Simulation summary

Q: What does TASK on r²SCAN geometries give for F-43m SiGe containing 8.7×10²⁰ cm⁻³ of Sn_Si defects (3.7% of Si sites) (long-range-ordered alloy, regularly spaced neutral dopants, constrained to the pristine r2SCAN cell, no SO coupling) (remark: not checked against measurements)?
A: The number of free carriers per dopant in the host's bands is 0.00.

Q: What does r2SCAN give for InGaZnO4 (R3m) with Al on 4% of the Ga sites (4.9×10²⁰ cm⁻³) (crystal with Ga and Zn in separate layers, periodic array of neutral dopants, at the undoped r2SCAN lattice, no spin-orbit coupling) (remark: not checked against measurements)?
A: The number of free carriers per dopant in the host's bands is 0.00.

Task: estimate the LAK on r²SCAN geometries result for Pb-substituted SiGe (F-43m, Ge-site dopant fraction 6.25%, dopant concentration 1.5×10²¹ cm⁻³) (long-range-ordered alloy, regularly spaced neutral dopants, constrained to the pristine r2SCAN cell, no SO coupling) (remark: not checked against measurements).
Answer: number of free carriers per dopant in the host's bands 0.00

Task: estimate the r2SCAN result for InGaZnO4 (R3m) with Al on 25% of the Ga sites (3.1×10²¹ cm⁻³) (crystal with Ga and Zn in separate layers, periodic array of neutral dopants, at the undoped r2SCAN lattice, no spin-orbit coupling) (remark: not checked against measurements).
Answer: number of free carriers per dopant in the host's bands 0.00